Calculated properties

Compound  Symmetry  Method  Remark  Result
CoZn2Al6  P-62m, hexagonal  SevenNet-0 (machine-learned potential)  doubtful: it relaxed to a cell whose proportions differ from the given one's by over 8%  formation energy from the elements -0.19 eV atom⁻¹
GeSn  P-6m2  HSE06  -  DOS within ~0.2 eV of E_F 0.010 states/eV per atom
K2NaOI  P4/mmm, tetragonal  PBEsol  -  volume per atom 26.5 Å³/atom
ordered BaYAgSTe0.5Se1.5  Cm, monoclinic  r2SCAN  -  mean electronic dielectric constant ε_∞ 6.602; long-wavelength refractive index n_∞ averaged over polarisation directions 2.569